First-principles data

Ca3(AsO4)2 [C2/m] was studied in r2SCAN, where its electron mass (along b) equals 0.48 m_e, its electron mass (normal to the bc plane) equals 0.51 m_e and its electron mass (along c) equals 0.59 m_e.
Within r2SCAN, CaH4P2O8 [P-1] is found to have a mean Bader charge (Ca) of 1.68 e, a mean Bader charge (H) of 0.66 e, a mean Bader charge (P) of 3.87 e and a mean Bader charge (O) of -1.51 e.
Sc₂RuGe₂ [P4/mbm, tetragonal] was studied in r2SCAN, where its reflectance (450 nm) equals 47 %, its reflectance (550 nm) equals 44 %, its reflectance (633 nm) equals 48 % and its reflectance (650 nm) equals 48 %.
Within r2SCAN+U shifted to the HSE06 gap, RbIn₂UBr₆ [R3, rhombohedral] is found to have an onset of direct absorption at 1 per μm of 3.00 eV, a theoretical onset above band gap of 0.09 eV, an onset of direct absorption at 10 per μm of 4.43 eV, a direct absorption at 589 nm of 0.00 per μm and an efficiency of an ideal solar cell 0.5 μm thick by direct absorption of 4.3 %.
Na2Sr3ThS6 [C2/m] was studied in r2SCAN+rVV10, where its quadrupole coupling size (Th) equals 239 MHz and its highest NQR line (Th) equals 67.5 MHz.
Within r2SCAN+rVV10, C₆H₃F₃ [C2/c, monoclinic] is found to have a distance to the next valence band of 0.12 eV.
BaAgTe2 [P4/nmm] was studied in r2SCAN+rVV10, where its interband ε2 (0.5 eV) equals 0.10, its interband ε2 (0.75 eV) equals 0.07, its interband ε2 (1 eV) equals 0.22, its interband ε2 (1.25 eV) equals 1.1, its interband ε2 (1.5 eV) equals 1.1 and its interband ε2 (2 eV) equals 1.1.
K₂BaSn₂S₄ [C2/m, monoclinic] was studied in r2SCAN+rVV10, where its electron density of states mass equals 0.67 m_e, its effective density of conduction states at 300 K equals 1.4e+19 per cm³, its distance to the next conduction band equals 1.08 eV, its hole mass equals 0.65 m_e, its hole density of states mass equals 3.1 m_e and its effective density of valence states at 300 K equals 1.3e+20 per cm³.
Within r2SCAN, LaRuGe₂ [Pnma, orthorhombic] is found to have a unscreened plasma energy of free electrons of 2.31 eV, a least unscreened plasma energy over polarisations of 1.52 eV, a lowest plasmon of 15.15 eV, a sunlight absorbed by an opaque piece of 47 %, a daylight through a 10 nm film of 28 % and a width of hyperbolic range of 0.00 eV.
GaAl₈ [I4/mmm, tetragonal] was studied in r2SCAN, where its plasma frequency equals 10.81 eV, its rms Fermi velocity equals 14.1 ×10⁵ m/s, its resistivity times mean free path equals 6.31 ×10⁻¹⁶ Ω m², its lowest plasma frequency equals 10.72 eV, its highest plasma frequency equals 10.97 eV and its resistivity times mean free path along best axis equals 6.08 ×10⁻¹⁶ Ω m².
CoAsTe [Pmn2₁, orthorhombic] was studied in r2SCAN, where its colour CIELAB (L*) equals 78, its colour CIELAB (a*) equals 0.00, its colour CIELAB (b*) equals -1 and its colour CIELAB (C*) equals 1.
KOsF₈ [P4/nmm, tetragonal] was studied in r2SCAN, where its mean Bader charge (K) equals 0.94 e, its mean Bader charge (Os) equals 3.24 e and its mean Bader charge (F) equals -0.52 e.
Within r2SCAN+U, SrMoF₇ [P2₁, monoclinic] is found to have a Curie temperature of 1.0 K, a mean field temperature of 1.5 K, a Curie Weiss temperature of 1.5 K, a magnon bandwidth of 1.6 meV, a spin wave stiffness of 2.7 meV Å² and an exchange stiffness of 0.01 pJ/m.
BaSiF₆ [R3̄m, rhombohedral] was studied in r2SCAN, where its elastic constant (C11) equals 110 GPa, its elastic constant (C12) equals 42.6 GPa, its elastic constant (C13) equals 30.5 GPa, its elastic constant (C33) equals 137 GPa, its elastic constant (C44) equals 18.7 GPa and its elastic constant (C14) equals 2.6 GPa.
CaMg₂(PO₄)₂ [P3̄, trigonal] was studied in r2SCAN, where its gap slope with pressure equals 49.2 meV/GPa, its theoretical gap slope with log volume equals -4.44 eV, its theoretical least direct gap slope with log volume equals -4.44 eV and its hydrostatic bulk modulus equals 90.3 GPa.
Within r2SCAN, SrAu5Zn2 [Immm] is found to have a states at the Fermi level per eV per atom of its element (Sr 4d) of 0.44, a states at the Fermi level per eV per atom of its element (Au 5d) of 0.079 and a states at the Fermi level per eV per atom of its element (Zn 3d) of 0.006.
Within r2SCAN, Rh₄IrZn [Pmmm, orthorhombic] is found to have a states at the Fermi level per eV per atom of its element (Rh 4d) of 1.47, a states at the Fermi level per eV per atom of its element (Ir 5d) of 0.92 and a states at the Fermi level per eV per atom of its element (Zn 3d) of 0.028.
Within r2SCAN, Cr₂AlB₆ [P6/mmm, hexagonal] is found to have a mean Bader charge (Cr) of 1.10 e, a mean Bader charge (Al) of 2.45 e and a mean Bader charge (B) of -0.77 e.
Within r2SCAN+U+rVV10, NaFe₂I₂Br₆ [P1̄, triclinic] is found to have a mean Bader charge (Na) of 0.88 e, a mean Bader charge (Fe) of 1.36 e, a mean Bader charge (I) of -0.15 e and a mean Bader charge (Br) of -0.55 e.
Within r2SCAN, Pd₂Pt₂Sn [C2/m, monoclinic] is found to have a reflectance (450 nm) of 53 %, a reflectance (550 nm) of 61 %, a reflectance (633 nm) of 63 % and a reflectance (650 nm) of 63 %.
NaTlAc₂Te₄ [P2/m, monoclinic] was studied in r2SCAN+rVV10, where its hole mass (along b) equals 0.30 m_e, its hole mass (at 13° from [101]) equals 0.31 m_e and its hole mass (at 12° from [10−1]) equals 0.61 m_e.
Within r2SCAN+U, NiMn2Fe3(PO4)6 [P1] is found to have an elastic constant (C11) of 170 GPa, an elastic constant (C12) of 104 GPa, an elastic constant (C13) of 68.1 GPa, an elastic constant (C22) of 201 GPa, an elastic constant (C23) of 91.0 GPa and an elastic constant (C33) of 172 GPa.
C₇H₅N₃O₆ [P1̄, triclinic] was studied in HSE06, where its theoretical band gap equals 3.9 eV.
YAlO₃ [Cmcm, orthorhombic] was studied in r2SCAN shifted to the HSE06 gap, where its refractive index at 589 nm (along a) equals 1.80, its refractive index at 589 nm (along b) equals 1.80 and its refractive index at 589 nm (along c) equals 1.79. In experiments on YAlO3 (Pnma), the refractive index is 1.95 (298 K, Ce-activated) and the refractive index is 1.97 (mean index).